{"compound": "Mg5Sc4", "space_group": "I4/mmm", "system": "In substituting for Mg (next to 8 Mg and 4 Sc), 10% In", "method": "HSE06", "density of states within about 0.4 eV of the Fermi level [states/eV per atom]": 0.692}
{"compound": "VCo3Si5", "space_group": "I-4m2", "system": "Pd substituting for Co (next to 8 Si), 1 in 12", "method": "v2-sregTM", "density of states within about 0.4 eV of the Fermi level [states/eV per atom]": 0.309}
{"compound": "AlCu₇Ni₆", "space_group": "Amm2", "system": "substitutional zinc on the nickel site (site 1 of 6), 16.7% Zn doping", "method": "PBEsol", "density of states within about 0.4 eV of the Fermi level [states/eV per atom]": 0.848, "net spin moment of the cell [μB]": 0.000, "largest spin moment on one atom [μB]": 0.000}
{"compound": "Heusler AlCo₂Ta", "system": "substitutional gallium on the cobalt site, on 1 of 16 sublattice sites", "method": "r2SCAN", "density of states within about 0.4 eV of the Fermi level [states/eV per atom]": 0.166, "spin polarisation near the Fermi level [%]": 86.02, "net spin moment of the cell [μB]": 16, "largest spin moment on one atom [μB]": 1.260}
{"compound": "Co₆BGe₂", "space_group": "P6̄2m", "system": "substitutional gallium on the germanium site, on 1 of 6 sublattice sites", "method": "PBEsol", "density of states within about 0.4 eV of the Fermi level [states/eV per atom]": 1.163, "spin polarisation near the Fermi level [%]": -48.95, "net spin moment of the cell [μB]": 15.76, "largest spin moment on one atom [μB]": 1.055}
{"compound": "marcasite-type CoSe₂", "system": "substitutional nickel on the cobalt site, on 1 of 8 sublattice sites", "method": "r2SCAN", "density of states within about 0.4 eV of the Fermi level [states/eV per atom]": 0.736}
{"compound": "BaCa2Mg", "space_group": "P4/mmm", "system": "Cu substituting for Mg, 1 in 8", "method": "HSE06", "density of states within about 0.4 eV of the Fermi level [states/eV per atom]": 0.990}
{"compound": "Ti₃Zr₂Hf₂N₇", "space_group": "R3m", "method": "r2SCAN", "density of states within about 0.4 eV of the Fermi level [states/eV per atom]": 0.359}
{"compound": "Zn₃FeY₄", "space_group": "P4/mmm", "system": "substitutional magnesium on the zinc site (14-fold site), on 1 of 12 sublattice sites", "method": "PBEsol", "density of states within about 0.4 eV of the Fermi level [states/eV per atom]": 1.025, "spin polarisation near the Fermi level [%]": -26.46, "largest spin moment on one atom [μB]": 1.694}
{"compound": "Pd₁₃Rh₂", "space_group": "P1̄", "method": "r2SCAN", "remark": "doubtful", "density of states within about 0.4 eV of the Fermi level [states/eV per atom]": 1.165}
{"compound": "MnGaGe", "space_group": "P4/nmm", "method": "HSE12", "density of states within about 0.4 eV of the Fermi level [states/eV per atom]": 0.221, "spin polarisation near the Fermi level [%]": 1.62, "largest spin moment on one atom [μB]": 4.119, "experiment": "ordered moment 1.66 μB (Cu2Sb type, for Mn, M(I) site)"}
{"compound": "ordered SrMg₀.₈Zn₀.₂", "space_group": "P4/mmm", "system": "substitutional aluminum on the zinc site, on 1 of 4 sublattice sites", "method": "HSE06", "density of states within about 0.4 eV of the Fermi level [states/eV per atom]": 0.726}